Calculated properties

RPBE run on Si diffusion along the Σ7 (321)[-111] symmetric tilt grain boundary in bcc W (remark: the same calculation in r2SCAN missed its lab check) finished: segregation energy from its most stable site in bulk W (negative if bound) = -1.19 eV